Calculated properties

Compound  Symmetry  Case  Theory  Remark  Result
Ta₂Si  I4/mcm  freestanding nanowire (growth direction [001], diameter 0.64 nm), 10 atoms per unit cell, composition Ta₆Si₄  PBEsol + non-self-consistent spin-orbit coupling on rescaled r²SCAN geometries  functionals differ widely on its moments; run without spin, though it may be magnetic  electronic density of states at the Fermi energy, N(E_F) 0.369 states/(eV atom)
Co₂Si  Pnma  O atoms randomly occupying interstitial sites, c = 6.2/100 per lattice site, FM starting guess  PBEsol  any ferromagnetism of this host is weak, and may not be real  electronic density of states at the Fermi energy, N(E_F) 0.77 states/(eV atom)
Al₃Sc  Pm3̄m  Ge randomly substituted for Al, 5.8 defects per 100 lattice sites, i.e. 8% of the Al sublattice  PBEsol  -  electronic density of states at the Fermi energy, N(E_F) 0.37 states/(eV atom)
amorphous W48Si12C40  -  melt-quenched  PBEsol  some light atoms bonded to each other; a learned potential made the glass  D(E_F) 0.40 states/(eV atom)
TiSi₂  Fddd  Ir randomly substituted for Ti, 11.9 defects per 100 lattice sites, i.e. 36% of the Ti sublattice  PBEsol  a cell changed shape, which a film might not allow  electronic density of states at the Fermi energy, N(E_F) 0.34 states/(eV atom)
Ti  P63/mmc  free-standing 3.94 nm thick (0001) film, 17 atomic layers  r2SCAN  magnetic here, unlike the bulk, perhaps spuriously; functionals differ widely on its moments  electronic density of states at the Fermi energy, N(E_F) 0.796 states/(eV atom)
CoSi  P2₁3  unsupported 1.75-nm-thick nanosheet with (100) faces, made, 32 atomic layers, both surfaces ending in Co/Si, truncated 0.87 Å above the next Co/Si layer, ordered top-side N adsorbate layer, 5.2 × 10¹⁴ atoms/cm²  RPBE on rescaled r²SCAN geometries  functionals differ widely on its moments  DOS at E_F per conductor atom 0.375 states/(eV atom)
structurally amorphous Ru₃₀Si₄₅O₂₅  -  quenched from the melt  LDA on PBEsol geometries  its elements have begun to separate, so it may depend on the cell's size; a learned potential made the glass  D(E_F) 0.28 states/(eV atom)